Calculated properties

wurtzite-phase Al₀.₆₇Sc₀.₃₃N (0001) layer between two grounded Si-terminated CoSi₂ (111) contacts, 8 cation planes thick, ordered alloy with zigzag chains of the rarer cation, fluorite-type CoSi2 strained to fit the film, abrupt single-domain model, polarized from bottom to top, with one N moved from the film's outermost layer into the electrode at the bottom interface, one per 83 Å², neutral cell, planes counted from the interface that the polarization points away from by r²SCAN+rVV10 (remark: not checked against measurements; an electrode reconstructed) => electronic density of states D(EF) in cation layer 1 0.022 per eV per cation, electronic density of states D(EF) in cation layer 2 0.0015 per eV per cation, electronic density of states D(EF) in cation layer 3 0.00018 per eV per cation, electronic density of states D(EF) in cation layer 4 4.1e-05 per eV per cation, electronic density of states D(EF) in cation layer 5 0.00010 per eV per cation, electronic density of states D(EF) in cation layer 6 0.00088 per eV per cation